Computed values

hexagonal Zr₂Ga (10-10) [P6₃/mmc, No. 194], 8.3 Å film / GGA-PBEsol (remark: doubtful) / density of states within about 0.2 eV of the Fermi level: 1.303 states/eV per atom
Ru₃CoAl₄, film, in (100) orientation,, about 8 Å thick ({110} on the underlying cubic axes), with Si for the outermost Al / r2SCAN meta-GGA (remark: doubtful) / density of states within about 0.2 eV of the Fermi level: 0.436 states/eV per atom
orthorhombic AgSn₂Se₃ (010) [Immm, No. 71], 8.6 Å film / DFT-LDA / density of states within about 0.2 eV of the Fermi level: 0.426 states/eV per atom
tetragonal Au₂Al (001) [I4₁/amd, No. 141], 22.8 Å film / v2-sregTM / density of states within about 0.2 eV of the Fermi level: 0.307 states/eV per atom
tetragonal ZrIrPtZn (100) [I-4m2, No. 119], 8.2 Å film / MGGAC / density of states within about 0.2 eV of the Fermi level: 0.604 states/eV per atom
La6Co2N [C2/m] / r2SCAN meta-GGA / density of states within about 0.2 eV of the Fermi level: 0.838 states/eV per atom
monoclinic Nb₅V (010) [C2/m, No. 12], 6.8 Å film / GGA-PBEsol (remark: doubtful) / density of states within about 0.2 eV of the Fermi level: 1.333 states/eV per atom
tetragonal ZrNiSi (001) [P4/nmm, No. 129], 12.7 Å film / DFT-LDA / density of states within about 0.2 eV of the Fermi level: 0.582 states/eV per atom